Computed values

Formula; Space group; Functional; Result
hexagonal Ni7Ga; #187; r²SCAN; "unscreened plasma energy of free electrons 4.59 eV; least unscreened plasma energy over polarisations 4.30 eV; lowest plasmon 12.10 eV; plasmonic quality −ε1/ε2 at 633 nm 0.50; sunlight absorbed by an opaque piece 29 %; daylight through a 10 nm film 22 %"
orthorhombic TiVSi; #62; r²SCAN; "unscreened plasma energy of free electrons 3.39 eV; least unscreened plasma energy over polarisations 2.70 eV; lowest plasmon 19.29 eV; sunlight absorbed by an opaque piece 44 %; daylight through a 10 nm film 23 %; width of hyperbolic range 0.00 eV"
La4ZnGaO; Cmcm; r²SCAN; "unscreened plasma energy of free electrons 2.52 eV; least unscreened plasma energy over polarisations 2.35 eV; lowest plasmon 10.75 eV; plasmonic quality −ε1/ε2 at 633 nm 0.15; sunlight absorbed by an opaque piece 43 %; daylight through a 10 nm film 26 %"
Ca4ScS5; I4/mmm; r²SCAN; "unscreened plasma energy of free electrons 2.33 eV; least unscreened plasma energy over polarisations 0.78 eV; lowest plasmon 1.20 eV; interband onset 3.61 eV; width of clear window above plasmon 2.41 eV; sunlight absorbed by an opaque piece 77 %"
monoclinic Ca2CuAuN; #11; r²SCAN; "unscreened plasma energy of free electrons 3.20 eV; least unscreened plasma energy over polarisations 1.13 eV; lowest plasmon 11.32 eV; sunlight absorbed by an opaque piece 58 %; daylight through a 10 nm film 36 %; width of hyperbolic range 0.58 eV"
triclinic Ni2PdSe4; #2; r²SCAN; "unscreened plasma energy of free electrons 3.31 eV; least unscreened plasma energy over polarisations 2.94 eV; lowest plasmon 20.19 eV; plasmonic quality −ε1/ε2 at 633 nm 0.32; sunlight absorbed by an opaque piece 41 %; daylight through a 10 nm film 31 %"
cubic LaCu5; #216; r²SCAN; "unscreened plasma energy of free electrons 3.67 eV; lowest plasmon 11.04 eV; plasmonic quality −ε1/ε2 at 633 nm 0.03; sunlight absorbed by an opaque piece 40 %; daylight through a 10 nm film 24 %; mean interband ε2 from 800 to 2500 nm 34"
orthorhombic LaAg2Al4; #65; r²SCAN; "unscreened plasma energy of free electrons 5.45 eV; least unscreened plasma energy over polarisations 3.33 eV; lowest plasmon 12.63 eV; plasmonic quality −ε1/ε2 at 633 nm 0.49; sunlight absorbed by an opaque piece 29 %; daylight through a 10 nm film 21 %"
tetragonal Ba2ZnGa4Si3; #115; r²SCAN; "unscreened plasma energy of free electrons 4.72 eV; least unscreened plasma energy over polarisations 1.30 eV; lowest plasmon 12.50 eV; plasmonic quality −ε1/ε2 at 633 nm 0.01; sunlight absorbed by an opaque piece 39 %; daylight through a 10 nm film 18 %"
NiCu; I41/amd; r²SCAN; "unscreened plasma energy of free electrons 5.89 eV; least unscreened plasma energy over polarisations 5.75 eV; lowest plasmon 4.88 eV; width of clear window above plasmon 0.00 eV; plasmonic quality −ε1/ε2 at 633 nm 0.67; sunlight absorbed by an opaque piece 31 %"
orthorhombic Sc2HfZn2; #63; r²SCAN; "unscreened plasma energy of free electrons 2.90 eV; least unscreened plasma energy over polarisations 1.80 eV; lowest plasmon 13.98 eV; sunlight absorbed by an opaque piece 46 %; daylight through a 10 nm film 24 %; width of hyperbolic range 0.00 eV"
tetragonal Mg4SnSb; #123; r²SCAN; "unscreened plasma energy of free electrons 4.84 eV; least unscreened plasma energy over polarisations 4.71 eV; lowest plasmon 1.46 eV; width of clear window above plasmon 0.00 eV; sunlight absorbed by an opaque piece 50 %; daylight through a 10 nm film 37 %"
tetragonal ScIn; #123; r²SCAN; "unscreened plasma energy of free electrons 4.05 eV; least unscreened plasma energy over polarisations 3.81 eV; lowest plasmon 13.07 eV; sunlight absorbed by an opaque piece 47 %; daylight through a 10 nm film 26 %; width of hyperbolic range 0.00 eV"
rhombohedral Sc8As3PS4; #166; r²SCAN; "unscreened plasma energy of free electrons 4.63 eV; least unscreened plasma energy over polarisations 4.58 eV; lowest plasmon 18.52 eV; sunlight absorbed by an opaque piece 55 %; daylight through a 10 nm film 54 %; width of hyperbolic range 0.00 eV"
rhombohedral Sc8ZrN6; #148; r²SCAN; "unscreened plasma energy of free electrons 3.22 eV; least unscreened plasma energy over polarisations 1.51 eV; lowest plasmon 13.03 eV; plasmonic quality −ε1/ε2 at 633 nm 0.26; sunlight absorbed by an opaque piece 49 %; daylight through a 10 nm film 44 %"
rhombohedral Sr3Pd8Ag; #160; r²SCAN; "unscreened plasma energy of free electrons 3.14 eV; least unscreened plasma energy over polarisations 2.79 eV; lowest plasmon 8.80 eV; plasmonic quality −ε1/ε2 at 633 nm 0.28; sunlight absorbed by an opaque piece 43 %; daylight through a 10 nm film 30 %"